First-principles data

Crystal  Symmetry  System  Functional  Calculated electronic band gap [eV]
AuBr  -  sheet, +2% biaxial strain in its plane  r2SCAN  2.52
Nb2TiHfO8  Pmmm  -  LAK  0.00